First-principles data

- beta-gallium oxide, Zn–Hf complex (Zn_Ga–Hf_Ga), in its lowest form at each charge: HSE06 (remark: not checked against measurements) relaxation volume for q = +1, EF at the VBM 11.9 Å³, relaxation volume for q = +1, EF at the CBM 19.3 Å³
- 4H-silicon carbide, defect pair of a vanadium-on-Si substitution and a Cl-on-C substitution, in its lowest form at each charge: HSE06 (remark: the spin is unsure; not checked against measurements) relaxation volume for q = +1, EF at the VBM 15.0 Å³, relaxation volume for q = +1, EF at the CBM 15.3 Å³, formation energy shift per percent of tensile biaxial (001) strain, q = +1, at EF = EV -536 meV/%, dE_f/dε for uniaxial stress ∥ [100] (ε > 0 in tension, q = +1, EF = E_VBM, min. over orientations) -217 meV/%, maximum strain derivative of the defect formation energy over orientations, uniaxial tension along [100], charge state +1, Fermi level at the VBM -202 meV/%